LaCu6Ga4 [No. 187] by r2SCAN → elastic constant (C11) 166 GPa, elastic constant (C12) 103 GPa, elastic constant (C13) 66.1 GPa, elastic constant (C33) 190 GPa, elastic constant (C44) 50.2 GPa